DFT results

At the r2SCAN+rVV10 level, Cs2GaBSe4 [C2] shows a computed VBM–CBM gap of 2.70 eV.

According to HSE06, C6H14S2Te [P-1] has a computed VBM–CBM gap of 3.68 eV.

At the HSE06 level, C5H7N3O3 [P21/c] shows a computed VBM–CBM gap of 4.60 eV.

According to r2SCAN+rVV10, C12H8Ag3N3O7 [P-1] has a computed VBM–CBM gap of 2.00 eV.

According to HSE06, CoPd2Ag intermetallic [R3m] has a computed VBM–CBM gap of 0.00 eV.

According to HSE06, Ca3BiAs (calcium bismuth arsenide) [Pmmn] has a computed VBM–CBM gap of 1.17 eV.

According to r2SCAN+rVV10, K3GdP2 (potassium gadolinium phosphide) [Ibam] has a computed VBM–CBM gap of 1.44 eV.

According to HSE06, CuZnP2O7 [P-1] has a computed VBM–CBM gap of 4.17 eV.

At the HSE06 level, RhAsO4 [I41md] shows a computed VBM–CBM gap of 1.50 eV.

According to r²SCAN, La2ZnPtO6 (lanthanum zinc platinum oxide) [R-3] has a computed VBM–CBM gap of 2.20 eV.

According to HSE06, KSbBr6 [P42/m] has a computed VBM–CBM gap of 2.05 eV.

According to r²SCAN, Hf4Zn2In5 [P2/m] has a computed VBM–CBM gap of 0.00 eV.

At the HSE06 level, Cs2GeI2Br4 [I4/mmm] shows a computed VBM–CBM gap of 0.92 eV.

At the r²SCAN level, V14FeRu intermetallic [P4/mmm] shows a computed VBM–CBM gap of 0.00 eV.

At the HSE06 level, FrK2CoO2 (francium potassium cobalt oxide) [I4/mmm] shows a computed VBM–CBM gap of 2.49 eV.

According to HSE06, BaCaRu2Ge2 [P4mm] has a computed VBM–CBM gap of 0.00 eV.